With r2SCAN+rVV10, we obtain for Ce3TiBi5 in P63/mcm, hexagonal an atomic volume of 28.6 Å³ per atom.
With DFT (PBE), we obtain for stannite Cu2CoSiS4 a B0 of 82 GPa.
With r2SCAN, harmonic, we obtain for NaTlS2 in P63/mmc, hexagonal (element: Na) a single-axis r.m.s. atomic displacement √⟨u²⟩ of Na at T = 298 K (r2SCAN meta-GGA) of 0.152 Å.
With DFT (r2SCAN), we obtain for KNiSb in Pnma, orthorhombic a formation energy of -0.30 eV/atom.
With r2SCAN+rVV10, we obtain for ThTe2 in I41/amd, tetragonal an atomic volume of 42.7 Å³ per atom.
With DFT (r2SCAN), we obtain for LuAuCd in P-62m, hexagonal a shear modulus of 24 GPa and a tensile modulus of 65 GPa.
With DFT (PBE), we obtain for Gd5H7S4 in R3m a magnetic moment of 0.00 μ_B/atom.
Calculations on Sr2PbS3 in P-3m1, trigonal with hybrid DFT (HSE06) yield a computed smallest valence-to-conduction band separation at the same k-point of 2.77 eV.
With DFT (r2SCAN), we obtain for V9Si6N2 in P312, trigonal (spin-unpolarized) a formation energy of -0.72 eV/atom.
Calculations on Ca3InGeI5 in P3m1, trigonal with hybrid DFT (HSE06) yield a computed electronic band gap of 1.15 eV.
Calculations on Ba3FeRuO7 in I4mm, tetragonal with DFT (r2SCAN) yield a calculated density of 6.48 g/cc, a formation energy ΔEcp relative to the most competing phases of 29 meV per atom, a cohesive energy Ec of 5.37 eV/atom and a density of states at the Fermi level of 0.09 per eV per atom.
With DFT (r2SCAN), we obtain for LuNiP in P-6m2, hexagonal a formation energy of -1.29 eV/atom.
With r2SCAN+U, we obtain for Na3Co2O5 in P21/m, monoclinic (remark: the magnetic order is undecided) a magnetic moment of 0.10 μ_B/atom.
With DFT (r2SCAN), we obtain for GeRuO4 in I41md, tetragonal a largest altermagnetic band splitting of 0.52 eV, an average AM spin splitting of 0.098 eV and an altermagnetic (AM) stabilisation energy ΔE = min(E_non-AM) − min(EAM) of 86.9 meV per magnetic atom.
With DFT (r2SCAN), we obtain for CdSi2Te in P2221, orthorhombic a magnetic moment of 0.00 μ_B/atom.
With DFT (r2SCAN), we obtain for RbRhF3 in Pm-3m, cubic an atomic volume of 15.3 Å³ per atom.
With DFT (r2SCAN), we obtain for Li2TcCl6 in C2, monoclinic a calculated density of 2.66 g/cc and a cohesive energy Ec of 3.39 eV/atom.
With hybrid DFT (HSE06), we obtain for NaF in R3m a computed electronic band gap of 8.33 eV. Experiment gives NaF (Fm-3m) a band gap of 11.0 eV.
Calculations on Na5LiAs2 in P-6m2, hexagonal with DFT (PBE) yield an atomic volume of 23.9 Å³ per atom.
With DFT (PBE), we obtain for Fe3Se4 in Pmm2, orthorhombic a calculated density of 4.67 g/cc, a formation energy ΔEcp relative to the most competing phases of 93 meV per atom, a cohesive energy Ec of 3.85 eV/atom and a density of states at the Fermi level of 0.40 per eV per atom. In the lab, Fe3Se4 (monoclinic, pseudo NiAs type, C2/m) shows a density of 6.52 g/cm³ (powder, 293 K, X-ray density from cell, neutron diffraction).
With hybrid DFT (HSE06), we obtain for Tl4HgTe2Se in Iba2, orthorhombic a computed electronic band gap of 0.54 eV.
Calculations on Th3O5S in P-3m1, trigonal with r2SCAN+rVV10 yield a formation energy of -3.88 eV/atom.
Calculations on FeB-type YPt with DFT (PBEsol) yield a calculated density of 11.01 g/cc and a density of states at the Fermi level of 0.57 per eV per atom.
With DFT (r2SCAN), we obtain for Ir2SbAsTe2 in P21, monoclinic a magnetic moment of 0.00 μ_B/atom.